DFT-PBEsol gives La2FeRhGe4 (Amm2, orthorhombic) (biaxially strained by +1.5% in the (010) plane, cell otherwise fixed) (remark: doubtful: the average over energy may be far from the value at the Fermi level itself, and can even change the other way) a density of states within about 0.2 eV of the Fermi level of 0.501 states/eV per atom. SevenNet-0 (machine-learned potential) gives Ca2Au2Ga3Al (Cm, monoclinic) (remark: without LO-TO splitting) a highest zone-center phonon frequency of 249 cm⁻¹. DFT (r2SCAN) predicts that TlSbSeTe (R3m, rhombohedral) (remark: doubtful: the gap is so narrow that the bands may be inverted) has a hole mass (harmonic mean over directions) of 0.140 m_e. optB88-vdW gives Sr4Al5La (P4/mmm, tetragonal) a density of states within about 0.2 eV of the Fermi level of 0.609 states/eV per atom.